Calculated properties

| compound | space group | case | method | remark | result | lab value |
|---|---|---|---|---|---|---|
| AlSc3Y2N6 | C2 | neutral missing Y atom (site 1 of 2), supercell size: 48 atoms | optB86b-vdW | - | computed width of the largest electronic gap close to EF 0.677 eV; computed energy gap between occupied and unoccupied states 0.000 eV | - |
| CrCs2F6 | - | (110) surface slab, approx. thickness 13 Å, H instead of the outermost F | HSE12 | - | max. atomic spin moment ms 1.767 μB | - |
| AlZnIr2 | - | (110) surface slab, approx. thickness 13 Å, Cu instead of the outermost Ir | vdW-DF-C09 | - | workfunction 4.63 eV | - |
| GaSi3C3N | Pm | P substitutional on C (site 2 of 3), 1/12 substitution | DFT (r2SCAN) | - | lattice constant a 5.154 angstrom; b-axis length 3.134 angstrom; lattice constant c 5.411 angstrom; average bond length at the dopant site (4 nearest neighbors) 2.177 angstrom; per-atom volume change ΔV/V0 3.892 % | - |
| ZnPt6Sc | P4/mmm | - | r2SCAN+SOC | - | electronic density of states near the Fermi level (within about 0.4 eV) 0.657 states/eV per atom | - |
| Nb6Mo5Ge | Immm | - | r2SCAN+SOC | - | computed energy gap 0.00 eV | - |
| Zn2CuPdBa4 | P-6m2 | - | DFT-PBEsol | - | enthalpy of formation -0.26 eV per atom | - |
| MgTaGe | P4/nmm | (001) surface, 14.0 Å film | DFT-PBEsol | - | electronic density of states near the Fermi level (within about 0.2 eV) 0.579 states/eV per atom | - |
| CdS | Cm | - | r2SCAN+D4 | - | computed width of the largest electronic gap close to EF 1.597 eV; computed energy gap between occupied and unoccupied states 1.597 eV | CdS (hexagonal, P63mc): band gap = 2.42 eV |
| Mo5S3Se7 | Cm | sheet, 1 layer | r2SCAN+D3(BJ) | doubtful | VBM depth below vacuum 5.76 eV | - |
| AlFeCrHf (110) surface | F-43m | slab thickness = 6.5 Å | DFT-PBEsol | - | mean distance to the closest neighbouring atom 2.571 angstrom; separation of the film's two opposite outermost atomic planes 4.402 angstrom; minimum nearest-neighbour distance 2.500 angstrom | - |
| LiYW2O8 | P2/c | neutral O vacancy (site 4 of 4), 48-atom cell, from the pure elements | hybrid DFT (HSE06) | doubtful: it includes the strain energy of another functional's geometry | E_form 5.00 eV | - |
| MoSi2 (001) surface | Pnma | slab thickness = 12.5 Å | TASK | - | workfunction 3.19 eV | MoSi2 (I4/mmm): work function = 4.73 eV |
| CsRbK2OI2 | I4mm | neutral Rb vacancy, 35-atom cell, from the pure elements | hybrid DFT (HSE06) | doubtful: it includes the strain energy of another functional's geometry | E_form 2.02 eV | - |
| In2Pt3 | P6_3/mmc | Sn substitutional on In (site 1 of 3), 1/16 substitution | DFT (r2SCAN) | - | substitution energy 0.24 eV | - |
| PbCd3Se2S2 | Cm | - | PET-MAD-S 1.6 (machine-learned potential) | - | enthalpy of formation -0.71 eV per atom | - |
| Ga7PAs5Sb | Cm | neutral Ga antisite on the As site (site 3 of 5), 42-atom cell, chemical potentials of the pure elements | DFT (LDA) | doubtful: it includes the strain energy of another functional's geometry | E_form 1.85 eV | - |
| SnPbSTe | Cm | - | hybrid DFT (HSE06) | - | enthalpy of formation -0.39 eV per atom | - |
| Mo2Ti (110) surface | I4/mmm | slab thickness = 4.4 Å | r2SCAN+SOC | - | computed energy gap 0.00 eV | - |
| RbK2Cs3S6 | Imm2 | - | optB88-vdW | doubtful | directionally averaged hole effective mass (harmonic mean) 2.446 m₀ | - |
| Co7Ti4Ge6 | Im-3m | neutral Ti antisite on the Co site (4-fold site), 34-atom cell, chemical potentials of the pure elements | PET-OMat-S (machine-learned potential) | - | E_form 0.94 eV | - |
| WCo2Ge2 | Fmmm | - | DFT (r2SCAN) | - | volume 13.3 A^3/atom | - |
| PtSrO3 (11-20) surface | R-3 | slab thickness = 5.5 Å | DFT (r2SCAN) | - | workfunction 4.58 eV | - |
| Ag5Se4 (001) surface | I4/m | slab thickness = 8.6 Å | vdW-DF-C09 | doubtful: it includes the strain energy of another functional's geometry | specific surface energy 0.35 J/m2 | - |
| Al4Mo (100) surface | I4/m | slab thickness = 13.1 Å | HISS | - | workfunction 4.67 eV | - |
| ordered Rb0.6Li0.4I | Immm | Cl substitutional on I (4-fold site), 1/25 substitution | DFT-PBEsol | - | computed width of the largest electronic gap close to EF 3.500 eV; computed energy gap between occupied and unoccupied states 3.500 eV | - |
| InNb5 (110) surface | P4/mmm | slab thickness = 7.2 Å | HSEsol+SOC | - | electronic density of states near the Fermi level (within about 0.2 eV) 1.020 states/eV per atom | - |
| MoV | Pmmn | - | DFT (r2SCAN) | - | enthalpy of formation -0.10 eV per atom | - |
| Zr2TiC2 | C2/m | (010) surface, 9.3 Å film | DFT (LDA) | - | electronic density of states near the Fermi level (within about 0.2 eV) 0.540 states/eV per atom | - |
| ordered ScSe0.25S0.75 | Pm-3m | Hf substitutional on Sc (next to 6 S), 1/16 substitution | mBEEF | - | electronic density of states near the Fermi level (within about 0.4 eV) 0.577 states/eV per atom | - |
| Cr8V (110) surface | I4/mmm | slab thickness = 12.0 Å | PET-OMat-S (machine-learned potential) | - | specific surface energy 3.22 J/m2 | - |
| Zn7Cu2La3 | C2/m | Ni substitutional on Cu, 1/6 substitution | DFT-PBEsol | - | electronic density of states near the Fermi level (within about 0.4 eV) 0.631 states/eV per atom | - |